First-principles data

In experiments on Cu2O (cuprite, Pn-3m), the electron affinity is 3.3 eV (approximate).
Q: What does vdW-DF-cx give for the (111) face of cuprite (Cu2O) (thickness t = 7.5 Å)?
A: The E_vac − E_CBM is 4.48 eV.

Task: estimate the DFT-PBEsol result for Ru substituting for Co (site 6 of 10) in FeCo5 (Cm) (3.33% Ru).
Answer: unit-cell edge length a 12.81 Å, unit-cell edge length b 2.466 Å, length of lattice vector c 9.088 Å and average nearest-neighbor distance at the 12-coordinate dopant site 2.477 Å

Task: estimate the DFT-PBE result for a Na_{Li}[0] center in Na4Li2MnCl8 (No. 139) (30-atom cell, μi = μi(pure element)).
Answer: formation energy E_f -0.21 eV

Task: estimate the SevenNet-0 (machine-learned potential) result for Co2CuS4 (No. 227).
Answer: mixing enthalpy with respect to Fd-3m Co3S4 and Fd-3m Cu3S4 -110.5 meV/atom

Q: What does DFT-r2SCAN give for a V_{P}[0] center in InGaPSb (No. 17) (32-atom cell, μi = μi(pure element)) (remark: doubtful)?
A: The formation energy E_f is 2.41 eV.

Q: What does DFT-PBE give for a Li_{Co} center in CoNiGe2 (No. 26) (12.5% Li doping)?
A: The density of states within about 0.4 eV of the Fermi energy is 0.362 states/eV per atom.

Task: estimate the SevenNet-l3i5 (machine-learned potential) result for YCo4B (No. 191).
Answer: formation energy -0.33 eV atom⁻¹

Task: estimate the DFT-PBEsol result for an As_{Se} center (site 2 of 2) in Cd3SeTe2 (No. 156) (1 in every 6 substituted).
Answer: substitution energy 1.77 eV

Task: estimate the DFT-PBE result for ZrTi7N4(010) surface (No. 38) (thickness t = 7.0 Å).
Answer: WF 3.56 eV

As measured, KF (Fm-3m) has an ionisation energy of 10.44 eV (photoelectric threshold).
Task: estimate the DFT-PBEsol result for the (001) surface of KF (Fm-3m) (16.0 Å film).
Answer: ionization energy 6.06 eV

Q: What does DFT-r2SCAN give for a V_{B}[0] center (next to 5 B and 1 P) in B6P (No. 166) (28-atom supercell, P-rich conditions)?
A: The formation energy E_f is 4.81 eV.

Task: estimate the DFT-PBE result for Sn substituting for P (site 1 of 4) in Al7P4As3 (R3m) (8.33% Sn).
Answer: unit-cell edge length a 3.986 Å, length of lattice vector c 68.34 Å, average nearest-neighbor distance at the 4-coordinate dopant site 2.623 Å and change in cell volume per atom 1.898 %

Task: estimate the DFT-PBE result for Li4Mg2AuGa (No. 160).
Answer: density of states within about 0.2 eV of the Fermi energy 0.316 states/eV per atom

Q: What does MACE-MPA-0 (machine-learned potential) give for SnSiGe2(11-20) surface (No. 160) (d_slab = 6.3 Å, hydrogen termination)?
A: The γ (relative to bulk and molecular H2) is 0.225 J/m2.

Task: estimate the DFT (LDA) result for the (11-20) surface of NaNbO3 (R3c) (11.0 Å film).
Answer: E_vac − E_CBM 4.24 eV

Task: estimate the DFT-PBEsol result for Ca2GaTaO6 (No. 87) (remark: doubtful).
Answer: conduction-band effective mass 0.82 m0